First-principles data

DFT-r2SCAN predicts that GaNb6V (Pm-3) has an unscreened Drude plasma frequency ħω_p of 3.38 eV, a lowest plasmon frequency of 19.98 eV, a localised surface plasmon Q factor (−ε_1/ε_2) for 633 nm light of 0.22, a solar absorptivity of the opaque material of 33 %, a T_lum (film thickness 10 nm) of 15 % and a mean imaginary dielectric constant ε₂ due to interband transitions at wavelengths of 800 to 2500 nm of 73.